First-principles data

1. BaGeSi3O9 (P-6c2), at 300 K: r²SCAN frequency below which heat is carried (50%) 76 cm-1, frequency below which heat is carried (90%) 321 cm-1